Compound, Space group, System, Method, Remark, Result
Cu2O(100) with 5.6 bridging OH per 100 Å² (model for the native oxide on copper), -, "tetrakis(dimethylamido)hafnium adsorbed on a full inhibitor layer of aniline (bound by aniline + OH* → C6H6N* + H2O; 4.2 per nm²), less one molecule per cell,, lateral cell area: 1.43 nm²", optB88-vdW//r2SCAN+rVV10, not checked against measurements, E_ads of the molecule (negative = bound) -1.17 eV
gas-phase reaction BH2OC(CF3)(CHC(CF3)(O)) → BOC(CF3)(CHC(CF3)(O)) + H2, -, -, r2SCAN-D4//PBE0-D3(BJ), not checked against measurements, reaction enthalpy Δ_rH at T = 298 K 189.5 kJ mol⁻¹
tin–oxygen bond rupture by the combined action of HF and H3O⁺ in water for the Sn(OH)3–OSi(OH)3 cluster representing tin silicate, -, "with 3 extra waters treated explicitly, 1 mol L⁻¹ preassembled etchant, metal first coordinates the incoming group", ωB97M-V/C-PCM//B3LYP-D4, "this method missed its lab check; the metal has fewer neighbors than in many solids, so may react far more easily than its film; the metal may hold too few waters; ωB97M-V's barriers on metals are below measured ones; forms with a further bridge, which can be much lower, were left out", activation free energy at 25 °C (largest rise from the reactants or any earlier minimum) 90.2 kJ mol⁻¹; log10 of the Eyring rate constant per bond (s⁻¹) at 25 °C and 1 M preassociated etchant -3.0
"cerium-doped tetragonal-phase ZrO2 (P42/nmc), doping level 6.25% of cation sites", -, "epitaxially strained to the (111) plane of the polar phase at +1% biaxial strain, in its own lowest-energy orientation, single Zr30Ce2O64 SQS", r2SCAN+rVV10, not checked against measurements, average ion-clamped dielectric constant ε_∞ 5.21
Hf0.5Zr0.5O2 in space group Pca2₁ (No. 29), -, "ε_biax = -1%, (101) film, one Hf16Zr16O64 SQS, monodomain, axes: 1 long, 3 along P (P = 0 in fluorite)", DFT (PBEsol), not checked against measurements, C44 90 GPa; C55 94 GPa; C66 134 GPa
amorphous Ga2O3 (a-Ga2O3), -, "O atom (bonded to 3 Ga; 2.49 Å from the defect) at interstitial H (charge -1; as H on metal; nearest metals Ga at 1.6 Å, Ga at 2.1 Å, Ga at 2.8 Å, Ga at 2.8 Å and Ga at 3.5 Å)", r2SCAN meta-GGA, such values missed their lab check; a learned potential made the glass; usually not the lowest form at this charge, ¹⁷O quadrupole coupling C_Q (eQV_zz/h) 6.50 MHz; quadrupolar asymmetry parameter η_Q 0.24
4H-silicon carbide, -, "B_C-C_i, 4H polytype, charge 0, spin 1/2, on the quasi-cubic site of C, about Cs symmetry, nucleus: C with 4 Si at 1.88 to 1.91 Å, 2.99 Å from the atom with the most spin", PBEsol on HSE06 geometries, this charge is never the stable one, carbon-13 contact hyperfine coupling 14.4 MHz; b(¹³C) (where A∥ = a + 2b) 0.84 MHz; integrated spin magnetization in the atom's Voronoi volume 0.010 electrons
D022 Al3Nb, I4/mmm, "(100) top surface, current along [010], single crystal with fully diffuse surfaces, D022 structure", r2SCAN + a Boltzmann size-effect model, not checked against measurements; its bulk resistivity comes from a calculation that missed its lab check, resistivity at 295 K for a film thickness of 5 nm 110 micro-ohm cm; resistivity at 295 K for a film thickness of 10 nm 72.3 micro-ohm cm; resistivity at 295 K for a film thickness of 20 nm 50.2 micro-ohm cm
the gas-phase dissociative electron attachment e⁻ + Se(SH)2 → Se(SH) + SH⁻, -, -, r2SCAN-D4//ωB97X-D3(BJ), not checked against measurements, "E_th (thermochemical, 0 K) -0.10 eV"
PH3⁺ + GeH2 + 2e⁻ fragmentation channel of gas-phase GeH2(PH3) under electron impact, -, -, CCSD(T)//ωB97X-D3(BJ), not checked against measurements, "E_th (thermochemical, 0 K) 10.60 eV"
"O-deficient, Mg-doped monoclinic HfO2 (P21/c), 3.12% of cation sites holding Mg and 1.56% of O sites empty for charge neutrality", -, "epitaxially strained to the (111) plane of the polar phase at +3% biaxial strain, in its own lowest-energy orientation, single Hf31MgO63 SQS", r2SCAN+rVV10, -, ECN of Mg 5.8; mean bond length of magnesium atoms 2.123 Å; ECN of Hf 6.6; mean bond length of hafnium atoms 2.126 Å; ECN of O 3.4; mean bond length of oxygen atoms 2.124 Å
HfZrO4 (HZO), Cmmm, "P_Hf, atoms exchanged with reservoirs of the pure elements", r2SCAN with HSE06 band edges, not checked against measurements, formation energy with the Fermi level at midgap 6.78 eV; most stable charge state with the Fermi level at midgap 1 e
Al7InN8, Cm, "Au_Al, at the 4b lattice site of an ordered alloy, with 4 nitrogen neighbours averaging 1.90 Å from the site, atoms exchanged with the pure elemental phases", rev-vdW-DF2 with HSE06 band edges, not checked against measurements, formation energy with the Fermi level at midgap 7.50 eV; most stable charge state with the Fermi level at midgap -1 e
neutral N atom interacting with a neutral In atom in vacuum, -, "lowest state found, classical two-body scattering using the repulsive portion of V(R), COM collision energy", scalar-relativistic LDA, not checked against measurements, momentum-transport cross section for collisions at 100 eV 2.75 Å²; momentum-transport cross section for collisions at 300 eV 1.62 Å²; momentum-transport cross section for collisions at 1000 eV 0.808 Å²; momentum-transport cross section for collisions at 3000 eV 0.361 Å²
CCHCO* fragmentation step giving CHC* + CO* on an Ir(211) slab, -, -, rev-vdW-DF2, not checked against measurements, ΔE_rxn (species adsorbed separately) -1.31 eV
electron-induced dipolar dissociation of gaseous FeI(CO)2 into I⁻ and Fe(CO)2⁺, -, -, CCSD(T)//ωB97X-D3(BJ), not checked against measurements, "E_th (thermochemical, 0 K) 6.51 eV"
H_i in a-In-Zn-O (In:Zn = 2:1), -, "charge -1 (hydroxyl), O–Zn bond lengths 1.96 and 1.97 Å, O–In 2.46 Å, H to next O 2.04 Å", r2SCAN meta-GGA, a learned potential made the glass; this method's wavenumbers just missed their lab check, O-H stretching frequency in the harmonic approximation 3557 cm^-1; length of the O–H bond 0.973 Å; Bader charge of H 0.58 e
"substrate-free ZrO2 film with a thickness of 6 cation layers, cut parallel to the (010) plane of the polar Pca21 crystal", -, "polar axis along c, clean surfaces", one-shot HSE06 on r2SCAN+rVV10 orbitals and geometries, this method missed its lab check; the k-mesh can miss a band edge, ionization energy (IE) from the bulk VBM to the mean vacuum level of the two faces 8.41 eV
gaseous Ti(NMe2)2(OiPr)2, -, -, PBE0-D3(BJ), -, "coordination bond length Ti-N, central atom to ligand 1.890 Å; coordination bond length Ti-O, central atom to ligand 1.797 Å; intrinsic atomic orbital charge on the central Ti 1.40 e; QTAIM charge on the central Ti 2.21 e"
"TiN(111), with a full layer of O in the places of the next N, and H on one O in three", -, "F atom (in C4HF5, which has no bond to the surface; bonded to C; F-C 1.32 Å; one of 4 alike) of reacted hexafluorobutadiene (split into C4HF5 (with H from the slab, with no bond to the surface) and HF (with H from the slab, with no bond to the surface)), coverage 1.08 per nm²", r2SCAN on r2SCAN+rVV10 geometries, an idealized termination; other products may be lower, "ground-state partial charge on F from Bader analysis -0.67 e; F Bader charge (core-hole state, incl. hole charge) 0.06 e; number of electrons gained by the adsorbate on core-hole formation from Bader analysis, which overestimates the charge transfer 0.31; initial-state F 1s CLS range over like atoms (max − min) 0.56 eV"
Zn substituting for Li at a (11-20)-oriented 180° domain wall in R3c LiNbO3, -, "Y-wall geometry, charge state +1, defect at (0.25, 0.25, 0.25) in the paraelectric parent's rhombohedral setting, one defect per 82 Å² of wall area", LDA on r2SCAN+rVV10 geometries, "not checked against measurements; uncorrected for its images' field, which can attract the wall", "ΔE‡ of the domain-wall step through the defect, easier direction 0.162 eV; activation energy for the domain wall to step through the defect (harder direction) 0.169 eV; overall migration barrier of the domain wall past the defect in the easier direction 0.200 eV; overall activation energy for the domain wall to cross the defect, harder direction 0.210 eV"
β-Si3N4(0001) with 6.0 NH2 and 6.0 NH per nm², -, "N atom (in C2H10HfN3; bonded to 2 H and Hf; one of 2 alike) of the adsorbed product of the step N-Hf(NH2)(NMe2)2* + NH3 → N-Hf(NH2)2(NMe2)* + HNMe2 (earlier: Hf(NMe2)4 binds at N-H and loses NMe2 as HNMe2, then NH3 replaces the grafted group's NMe2 with NH2, releasing HNMe2), coverage 0.67 per nm²", HSE06 ΔSCF on r2SCAN+rVV10 geometries, not checked against measurements; the product may have lower forms, N 1s BE shift from N with 3 bonded H neighbors in NH3 vapor -4.52 eV
H-passivated Si(111) surface with one H bonded to each top-layer Si, -, "band of the symmetric Hf-Cl stretch of Cl bonded to Hf (one mode per cell) at the reacting site after the step Si-H* + HfCl4 → Si-HfCl3* + HCl, lateral cell size 1.2 nm²", DFT (PBEsol), the product may have lower forms, average length of the stretching bonds 2.292 Å
clean Ru(0001), -, "reaction C3H7O* → C3H6O + H* at a full inhibitor layer of isopropanol (bound by iPrOH → C3H7O* + ½ H2; 3.8 per nm²), lateral cell area: 1.57 nm²", transition-state theory on rev-vdW-DF2//r2SCAN+rVV10, r2SCAN+rVV10 missed its lab check on layers' densities and losses, Arrhenius activation energy for desorption of the gaseous product at 250 °C 0.65 eV; decadic logarithm of the rate constant for release of the gaseous product from the surface in s⁻¹ at 250 °C 11.1